Relaxed structures from a DFT study of Nb on In's site in In3AlAs4 (P-43m)

They can include metastable forms and reference structures, such as a clean host or a free molecule. Learned potentials proposed many of the starting structures, and made any amorphous part.

A periodic cell (Al6As24In17Nb, charge +2), relaxed in DD-RSH-CAM:
48
Lattice="-5.9727 -5.9727 5.9727 -5.9727 5.9727 5.9727 -5.9727 0 -11.9455" pbc="T T T"
As -7.301 1.511 -7.479
In -8.945 -2.946 -5.986
Al -11.898 0.015 -5.992
Al -5.914 0.008 -5.966
In -8.97 3.03 -5.961
As -7.374 -1.417 -4.568
As -10.624 -4.454 -4.461
As -13.271 -1.5 -4.481
As -10.495 1.426 -4.548
As -4.546 1.453 -4.527
Nb -11.947 -2.969 -2.978
In -8.937 -0.012 -3.022
In -2.984 -0.002 -2.987
In -11.94 2.989 -2.989
In -5.982 2.985 -2.953
In -14.945 -0.011 -2.949
As -10.615 -1.491 -1.487
As -4.535 -1.431 -1.433
As -13.387 1.433 -1.425
As -7.42 1.402 -1.424
As -10.514 4.536 -1.429
In -8.939 -3.027 0.002
Al -11.99 0.016 0.022
Al -5.97 -0.013 -0.011
Al -0.058 0.01 -0.006
In -8.953 2.977 0.005
As -7.408 -1.429 1.408
As -10.504 1.403 1.415
As -4.571 1.435 1.439
As -7.406 4.539 1.433
As -13.385 -1.418 1.452
In -2.985 0.003 2.936
In -5.954 -2.989 2.95
In -14.928 0.008 3.036
In -8.955 -0.022 2.987
In -11.913 2.986 2.966
In -5.997 2.985 3.004
As -7.394 -4.518 4.525
As -4.53 -1.42 4.527
As -13.341 1.438 4.534
As -10.506 -1.427 4.565
As -7.406 1.403 4.559
As -4.572 4.56 4.568
In -8.977 -3.029 5.966
Al -11.948 -0.012 5.985
In -8.963 2.976 5.964
As -10.492 1.4 7.397
As -7.399 4.533 7.399

A periodic cell (Al6As24In17Nb, charge +1, net moment 1 μB), relaxed in DD-RSH-CAM:
48
Lattice="-5.9727 -5.9727 5.9727 -5.9727 5.9727 5.9727 -5.9727 0 -11.9455" pbc="T T T"
As -7.309 1.47 -7.451
As -10.504 -1.422 -7.411
In -8.963 -2.973 -5.969
Al -11.913 0.017 -5.988
Al -5.94 0 -5.966
In -8.951 3.003 -5.977
As -7.387 -1.429 -4.554
As -10.615 -4.494 -4.488
As -13.277 -1.467 -4.509
As -10.494 1.431 -4.547
As -4.544 1.444 -4.534
Nb -11.95 -2.972 -2.979
In -14.928 -0.021 -2.97
In -8.955 -0.022 -3.002
In -2.984 0.003 -2.987
In -11.941 2.99 -2.988
In -5.979 2.988 -2.967
As -10.61 -1.463 -1.463
As -4.537 -1.428 -1.428
As -13.389 1.435 -1.425
As -7.413 1.408 -1.431
As -10.51 4.536 -1.425
In -8.96 -3.003 -0.011
Al -11.974 0.018 0.017
Al -5.968 -0.004 -0.005
Al -0.032 0.004 -0.004
In -8.952 2.975 0.002
As -13.382 -1.419 1.443
As -7.406 -1.43 1.412
As -10.512 1.419 1.427
As -4.55 1.432 1.435
As -7.404 4.543 1.429
In -5.959 -2.986 2.966
In -14.943 0.011 3.006
In -8.955 -0.013 2.986
In -2.973 0.006 2.965
In -11.929 2.987 2.982
In -5.981 2.989 2.99
As -7.397 -4.527 4.531
As -13.363 1.433 4.537
As -7.398 1.419 4.546
As -10.508 -1.426 4.56
As -4.556 4.549 4.556
In -8.956 -3.003 5.979
Al -11.949 -0.004 5.979
In -8.961 2.974 5.967
As -10.499 1.407 7.402
As -7.403 4.534 7.396

A periodic cell (Al6As24In17Nb, net moment 2 μB), relaxed in DD-RSH-CAM:
48
Lattice="-5.9727 -5.9727 5.9727 -5.9727 5.9727 5.9727 -5.9727 0 -11.9455" pbc="T T T"
In -8.941 0.002 -8.958
As -7.356 1.455 -7.426
In -8.967 -2.989 -5.977
Al -5.967 -0.002 -5.965
In -8.948 2.984 -5.968
As -10.563 -4.513 -4.515
As -13.322 -1.455 -4.523
As -7.406 -1.431 -4.547
As -10.508 1.432 -4.542
As -4.538 1.432 -4.534
Nb -11.946 -2.981 -2.982
In -5.976 -2.986 -2.985
In -14.92 -0.01 -2.991
In -8.963 -0.011 -2.985
In -2.985 -0.006 -2.987
In -11.943 2.993 -2.985
In -5.973 2.986 -2.981
As -10.566 -1.452 -1.451
As -16.479 -1.427 -1.424
As -4.542 -1.432 -1.428
As -13.378 1.434 -1.428
As -7.403 1.421 -1.431
As -10.511 4.54 -1.421
In -8.966 -2.984 -0.007
Al -11.95 0.012 0.008
Al -5.967 0.001 0.002
Al -0.004 0 -0.006
In -8.953 2.979 0
As -13.374 -1.42 1.437
As -7.403 -1.431 1.423
As -10.51 1.431 1.436
As -4.535 1.43 1.431
As -7.399 4.538 1.431
In -5.966 -2.988 2.98
In -14.946 0.005 2.983
In -8.956 -0.007 2.986
In -5.962 2.989 2.987
As -7.403 -4.541 4.533
As -10.513 -1.428 4.549
As -4.54 -1.42 4.537
As -13.377 1.429 4.543
As -7.401 1.431 4.536
In -8.948 -2.984 5.975
Al -11.95 0.001 5.974
Al -5.964 0.012 5.966
In -8.96 2.979 5.97
As -10.51 1.421 7.402
As -7.402 4.537 7.394

A periodic cell (Al6As24In17Nb, charge -2), relaxed in DD-RSH-CAM:
48
Lattice="-5.9727 -5.9727 5.9727 -5.9727 5.9727 5.9727 -5.9727 0 -11.9455" pbc="T T T"
In -8.917 -0.008 -8.917
As -7.32 1.454 -7.445
In -8.988 -3.02 -5.963
Al -5.993 -0.018 -5.973
In -8.904 2.962 -5.995
As -10.503 1.44 -4.561
As -4.527 1.409 -4.557
As -13.358 4.534 -4.556
As -10.589 -4.498 -4.502
As -13.25 -1.488 -4.495
As -7.412 -1.44 -4.54
Nb -11.957 -3.023 -3
In -5.999 -2.997 -2.972
In -14.868 -0.031 -3.033
In -9.002 -0.04 -2.965
In -2.976 -0.008 -2.991
In -11.932 2.978 -2.989
As -10.639 -1.504 -1.525
As -16.453 -1.433 -1.444
As -4.539 -1.438 -1.426
As -13.363 1.432 -1.427
As -7.387 1.411 -1.447
As -10.505 4.537 -1.429
In -9.01 -2.947 -0.061
Al -17.871 -0.012 -0.005
Al -11.903 0.004 -0.029
Al -5.959 0.002 0.006
In -8.949 2.968 -0.019
As -13.337 -1.417 1.412
As -7.404 -1.442 1.411
As -10.515 1.437 1.44
As -4.496 1.406 1.41
As -7.386 4.53 1.419
In -14.954 0.002 2.924
In -11.931 -2.997 2.964
In -5.968 -2.989 2.986
In -8.953 -0.01 2.979
In -5.917 2.979 2.96
As -7.389 -4.565 4.539
As -10.508 -1.443 4.545
As -4.557 -1.421 4.546
As -13.396 1.404 4.549
As -7.382 1.437 4.512
In -8.892 -2.951 5.998
Al -11.943 0.003 5.96
Al -5.983 0.01 5.978
In -8.944 2.971 5.974
As -10.512 1.419 7.401

A periodic cell (Al6As24In17Nb, charge -2, net moment 4 μB), relaxed in DD-RSH-CAM:
48
Lattice="-5.9727 -5.9727 5.9727 -5.9727 5.9727 5.9727 -5.9727 0 -11.9455" pbc="T T T"
In -8.895 0.031 -8.932
As -10.488 -1.425 -7.418
As -7.326 1.41 -7.359
In -8.98 -3.033 -5.972
In -8.906 2.945 -5.987
Al -5.993 -0.044 -5.931
As -10.57 -4.525 -4.559
As -13.276 -1.448 -4.571
As -10.504 1.413 -4.559
As -4.526 1.412 -4.556
As -13.35 4.551 -4.557
As -7.43 -1.472 -4.512
Nb -12.004 -3.051 -3.011
In -14.859 -0.036 -3.04
In -2.978 -0.011 -2.994
In -11.934 2.961 -2.998
In -9.015 -0.055 -2.948
As -16.433 -1.454 -1.462
As -10.621 -1.501 -1.471
As -7.385 1.416 -1.452
As -4.546 -1.435 -1.424
As -13.354 1.411 -1.429
As -10.52 4.544 -1.431
In -8.992 -2.95 -0.043
Al -17.865 -0.019 -0.032
Al -11.923 -0.023 -0.006
Al -5.965 0.009 0.006
In -8.948 2.983 -0.026
As -13.373 -1.427 1.435
As -7.4 -1.421 1.43
As -10.514 1.443 1.427
As -4.501 1.419 1.413
As -7.383 4.543 1.407
In -14.975 0.025 2.944
In -11.925 -2.986 2.969
In -5.967 -2.978 2.988
In -8.949 0.023 2.982
In -11.96 2.968 3.004
In -5.931 2.991 2.952
As -7.385 -4.565 4.535
As -10.5 -1.423 4.538
As -13.398 1.413 4.545
As -7.379 1.464 4.514
Al -5.964 0.006 5.941
In -8.902 -2.966 5.985
Al -11.937 0.013 5.955
In -8.946 2.986 5.98
As -10.515 1.425 7.405

A periodic cell (Al6As24In17Nb, charge -1, net moment 3 μB), relaxed in DD-RSH-CAM:
48
Lattice="-5.9727 -5.9727 5.9727 -5.9727 5.9727 5.9727 -5.9727 0 -11.9455" pbc="T T T"
As -7.381 -1.412 -10.527
In -8.929 0.007 -8.94
As -7.405 1.394 -7.31
In -8.969 -3.01 -5.996
Al -5.988 -0.026 -5.914
In -8.952 2.993 -5.948
As -10.569 -4.475 -4.55
As -13.235 -1.469 -4.539
As -7.43 -1.461 -4.518
As -10.516 1.43 -4.54
As -4.539 1.435 -4.533
In -5.994 -3.001 -2.969
In -14.858 -0.048 -3.034
In -9.006 -0.039 -2.96
In -2.985 -0.001 -2.987
In -11.94 2.986 -2.985
Nb -12.028 -3.089 -2.935
As -10.615 -1.486 -1.483
As -16.458 -1.421 -1.445
As -4.552 -1.427 -1.426
As -13.359 1.418 -1.44
As -7.405 1.425 -1.442
As -10.523 4.561 -1.421
In -9.002 -2.955 -0.031
Al -17.884 0.016 -0.019
Al -11.929 -0.011 -0.01
Al -5.966 0.022 0.003
In -8.959 2.989 -0.012
As -13.372 -1.408 1.446
As -7.404 -1.423 1.413
As -10.519 1.438 1.432
As -4.508 1.437 1.421
As -7.394 4.548 1.42
In -11.94 -2.974 2.996
In -5.968 -2.985 2.973
In -14.98 0.037 2.953
In -8.949 0.016 2.981
In -5.944 2.998 2.971
As -7.401 -4.541 4.533
As -4.543 -1.427 4.529
As -7.391 1.459 4.525
As -10.502 -1.413 4.551
As -13.401 1.419 4.557
In -8.909 -2.945 5.99
Al -11.942 0.016 5.972
Al -5.965 0.016 5.952
In -8.952 2.998 5.976
As -10.493 1.419 7.409
